Computed values

With PBEsol, we obtain for the (001) surface of Fe [Fm-3m] (18.7 Å film) (remark: doubtful) a surface formation energy of 3.8 J/m2. Experiment gives Fe (Im-3m) a mean surface energy of 2.1 J/m² (generally measured just below the melting point).